Calculated properties

When HfCl4 adsorbed on a full inhibitor layer of isopropanol (bound by iPrOH + OH* → C3H7O* + H2O; 5.0 per nm²) on amorphous HfO2 surface with an OH density of 6.7 nm⁻² (10 Pa gas pressure, 1.19 nm² cell) is calculated with transition-state theory on ωB97M-V//r²SCAN+rVV10 (remark: not checked against measurements; one patch of a glass that a learned potential made; with estimated vibrations), the log10 of the equilibrium fractional coverage by the intact molecule, ignoring reactions (250 °C) is -8.4.
We ran HSE06-D3(BJ)//r²SCAN+rVV10 on the reaction N-H* + Hf(MeCp)2Me(OMe) → N-Hf(MeCp)2Me* + MeOH (Hf(MeCp)2Me(OMe) = methoxo(methyl)bis(methylcyclopentadienyl)hafnium) on NH2-functionalized α-cristobalite SiO2(101) (4.9 groups nm⁻²) (slab cell with a surface area of 1.63 nm²) (remark: r2SCAN+rVV10 missed its lab check on barriers; the slab has a lower form; the surface is metastable, as it has a lower form) and found that its activation barrier (from the adsorbed state) is 1.25 eV and its transition-state energy (relative to the separated reactants) is 0.21 eV.
We ran optB88-vdW//r²SCAN+rVV10 on MoCl5 adsorbed on a full inhibitor layer of aniline (bound by aniline → C6H6N* + ½ H2; 3.3 per nm²) on bare Ru(10-10) (0.92 nm² cell) (remark: not checked against measurements; its electronic state is in doubt; r2SCAN+rVV10's magnetism here may be an artefact; the adsorbed precursor is ionized, so this holds only at about one per cell) and found that its molecular adsorption energy (negative if bound) is -1.84 eV.
We ran RPBE//r²SCAN+rVV10 on the reaction C2H5S* → C2H5* + S* at a full inhibitor layer of diethyl disulfide (bound by Et2S2 → 2 C2H5S*; 2.8 per nm²) on clean TiN (100) facet (slab cell with a surface area of 1.78 nm²) (remark: r2SCAN+rVV10 missed its lab check on layers' densities and losses; a lower path may exist) and found that its activation barrier is 2.18 eV.
When tetrakis(dimethylamido)hafnium adsorbed on a full inhibitor layer of isopropanol (bound by iPrOH → C3H7O* + ½ H2; 3.4 per nm²), less one molecule per cell, on bare Cu(111) (1.48 nm² cell, gas at 10 Pa) is calculated with transition-state theory on rev-vdW-DF2//r²SCAN+rVV10 (remark: not checked against measurements; with estimated vibrations), the log10 of the equilibrium fractional coverage by the intact molecule, ignoring reactions (250 °C) is -8.7.
We ran transition-state theory on r²SCAN+rVV10 on the reaction MoF6 → MoF6* (between the inhibitors) at a full inhibitor layer of ethanol (bound by EtOH → C2H5O* + ½ H2; 6.7 per nm²) on bare W(110) (1.48 nm² cell, gas at 10 Pa) (remark: not checked against measurements; from a constrained structure, not a true saddle; the adsorbed precursor is ionized, so this holds only at about one per cell; the product can fall back, so it assumes a further step that takes 1 s; the top may be a constrained point on the way into the layer; with estimated vibrations) and found that its log10 of the net rate per site in s⁻¹, ignoring competing reactions (250 °C) is 3.7, its log10 of the net rate per site in s⁻¹, ignoring competing reactions (400 °C) is 2.6 and its log10 of the net rate per site in s⁻¹, ignoring competing reactions (550 °C) is 1.4.